DFT results

| Crystal | Symmetry | System | Method | Calculated minimum direct energy gap [eV] | lab value |
|---|---|---|---|---|---|
| BiGa2AsO8 | Cmmm | - | hybrid DFT (HSE06) | 1.408 | - |
| CaTe | Pm-3m | at 1.5 GPa | QSGW | 0.757 | - |
| Al2Sr3O6 | I4/mmm | +0.8% biaxial strain in the (001) plane | mBJ | 4.421 | unstrained Al2Sr3O6 (Pa-3): band gap 6.3 eV |
| ZnMgGeSe4 | I-4 | on the lattice of ZnCdGeSe4 | DSH | 3.413 | - |